ωB97X-D3(BJ) predicts that IrCl(CO)3 + SiH2I2 → IrI(CO)3 + SiH2ClI (gas-phase ligand exchange) has a length of the new iridium–iodine bond in the first reaction product of 2.62 Å, a Mayer bond order of the first product's new iridium–iodine bond of 0.75, a Hirshfeld charge q(Ir) in the first product of -0.04 e, a distance between the newly bonded Si and Cl atoms in the second product of 2.04 Å, a Mayer bond order between the newly bonded Si and Cl atoms in the second product of 1.18 and a Hirshfeld charge on Si in the second product of 0.30 e.